GePb$_{2}$C$_{2}$Sn (space group I$\bar{4}$m2) was studied in PET-OMat-S (machine-learned potential), where its lowest q = 0 optical phonon frequency ν$_{opt}$ (minus sign if imaginary) equals 39.70 cm-1.
LaSeCl (space group Pmmn) was studied in rev-vdW-DF2, where its lowest q = 0 optical phonon frequency ν$_{opt}$ (minus sign if imaginary) equals -35.45 cm-1.
BaIn2O4 (space group I4/mmm) was studied in MACE-MPA-0+D3(BJ) (machine-learned potential), where its lowest q = 0 optical phonon frequency ν$_{opt}$ (minus sign if imaginary) equals -103.6 cm-1.
Within DFT-PBEsol, Pt$_{3}$Ni$_{4}$Sn intermetallic (space group C2/m) is found to have a lowest q = 0 optical phonon frequency ν$_{opt}$ (minus sign if imaginary) of 77.56 cm-1.
Within PET-OMat-S (machine-learned potential), iron aluminum germanide (Fe$_{6}$AlGe) (space group P4/mmm) is found to have a lowest q = 0 optical phonon frequency ν$_{opt}$ (minus sign if imaginary) of 150.2 cm-1.
Within MACE-MPA-0 (machine-learned potential), Ge$_{3}$Hg$_{3}$Se$_{5}$Te (space group C2/m) is found to have a lowest q = 0 optical phonon frequency ν$_{opt}$ (minus sign if imaginary) of -117.6 cm-1.
Within PET-OMat-S (machine-learned potential), Mn$_{2}$CoPb intermetallic (space group F$\bar{4}$3m) is found to have a lowest q = 0 optical phonon frequency ν$_{opt}$ (minus sign if imaginary) of 135.6 cm-1.
tantalum zinc carbide (Ta$_{2}$Zn$_{2}$C) (space group R$\bar{3}$m) was studied in DFT-PBEsol, where its lowest q = 0 optical phonon frequency ν$_{opt}$ (minus sign if imaginary) equals 74.40 cm-1.
MnRu$_{3}$Al$_{2}$ intermetallic (space group P4/mmm) was studied in DFT-PBEsol (remark: not the ground state), where its lowest q = 0 optical phonon frequency ν$_{opt}$ (minus sign if imaginary) equals 135.6 cm-1.
molybdenum cobalt boride (MoCoB$_{2}$) (space group Pnma) was studied in SevenNet-l3i5 (machine-learned potential), where its lowest q = 0 optical phonon frequency ν$_{opt}$ (minus sign if imaginary) equals 83.18 cm-1.
Within DFT-PBEsol, potassium hafnium telluride (KHfTe$_{2}$) (space group R3m) is found to have a lowest q = 0 optical phonon frequency ν$_{opt}$ (minus sign if imaginary) of 90.38 cm-1.
Within SevenNet-l3i5+D3(BJ) (machine-learned potential), lead lanthanum niobium oxide (Pb$_{2}$LaNbO$_{6}$) (space group C2/m) is found to have a lowest q = 0 optical phonon frequency ν$_{opt}$ (minus sign if imaginary) of -38.13 cm-1.